First-principles data

When rhombohedral CsSr2O6I (R3, rhombohedral) is calculated with GGA-PBEsol, the elastic stiffness constant C44 is 19.59 GPa, the isotropic Poisson ratio (VRH) is 0.344, the isotropic aggregate VP is 4.241 km s⁻¹, the shear sound speed (polycrystalline) is 2.067 km s⁻¹ and the elastic Debye temperature θD is 264.9 K.
We ran PET-OMat-S (machine-learned potential) on Y2VPt3 (R-3m) and found that its elastic stiffness constant C44 is 47.04 GPa, its isotropic Poisson ratio (VRH) is 0.295, its isotropic aggregate VP is 4.426 km s⁻¹, its shear sound speed (polycrystalline) is 2.386 km s⁻¹ and its elastic Debye temperature θD is 299.1 K.
When tetragonal Cu2SnSiP4 (I-4, tetragonal) is calculated with MACE-MPA-0 (machine-learned potential), the elastic stiffness constant C44 is 33.44 GPa and the isotropic Poisson ratio (VRH) is 0.345.
We ran PET-OMat-S (machine-learned potential) on hexagonal KNbTe2 (P-6m2, hexagonal) and found that its elastic stiffness constant C44 is 22.85 GPa, its isotropic Poisson ratio (VRH) is 0.274, its isotropic aggregate VP is 3.724 km s⁻¹, its shear sound speed (polycrystalline) is 2.079 km s⁻¹ and its elastic Debye temperature θD is 224.5 K.
When trigonal YAgS2 (P3m1, trigonal) is calculated with PET-OMAD-S (machine-learned potential), the elastic stiffness constant C44 is 13.41 GPa, the isotropic Poisson ratio (VRH) is 0.360, the isotropic aggregate VP is 4.487 km s⁻¹, the shear sound speed (polycrystalline) is 2.096 km s⁻¹ and the elastic Debye temperature θD is 249.7 K.
We ran MACE-MPA-0 (machine-learned potential) on BaLa2SnO6 (R3) and found that its elastic stiffness constant C44 is 30.10 GPa, its isotropic Poisson ratio (VRH) is 0.340, its isotropic aggregate VP is 4.865 km s⁻¹, its shear sound speed (polycrystalline) is 2.397 km s⁻¹ and its elastic Debye temperature θD is 308.8 K.
When tetragonal Ti2MoSi (P4_2/mmc, tetragonal) is calculated with PET-OMAD-S (machine-learned potential), the elastic stiffness constant C44 is 70.58 GPa, the isotropic Poisson ratio (VRH) is 0.283, the isotropic aggregate VP is 6.636 km s⁻¹, the shear sound speed (polycrystalline) is 3.649 km s⁻¹ and the elastic Debye temperature θD is 495.9 K.
We ran PET-OMat-S (machine-learned potential) on tetragonal MgHg2ZnTe4 (I-42m, tetragonal) and found that its elastic stiffness constant C44 is 21.48 GPa, its highest zone-center phonon frequency of the computed cell is 232.4 1/cm, its isotropic Poisson ratio (VRH) is 0.316, its isotropic aggregate VP is 3.036 km s⁻¹, its shear sound speed (polycrystalline) is 1.575 km s⁻¹ and its elastic Debye temperature θD is 161.5 K.
When Cu3Ga3S3Te2Se (P31m) is calculated with rVV10, the elastic stiffness constant C44 is 6.52 GPa and the isotropic Poisson ratio (VRH) is 0.297.
When trigonal ordered In0.375Ga0.625P (P3m1, trigonal) is calculated with PET-OMat-S (machine-learned potential), the elastic stiffness constant C44 is 33.12 GPa, the isotropic Poisson ratio (VRH) is 0.257, the Vickers hardness (empirical model) is 5.833 GPa, the isotropic aggregate VP is 5.267 km s⁻¹, the shear sound speed (polycrystalline) is 3.013 km s⁻¹ and the elastic Debye temperature θD is 350.7 K.
When tetragonal Fe2RuZn3 (P4/mmm, tetragonal) is calculated with GGA-PBEsol, the elastic stiffness constant C44 is 106.1 GPa and the largest atomic spin magnetic moment is 2.375 μB.
We ran GGA-PBEsol on tetragonal Li2TlBiO4 (I-42m, tetragonal) and found that its elastic stiffness constant C44 is 18.16 GPa.